Computed values

Compound & Symmetry & Method & Refractive index for 589 nm light polarised normal to the c axis & n (E ∥ c, λ = 589 nm) \\
\hline
trigonal ZrCuNaCl$_6$ & P$\bar{3}$1c, #163 & r²SCAN+rVV10 shifted to the HSE06 gap & 2.08 & 1.89 \\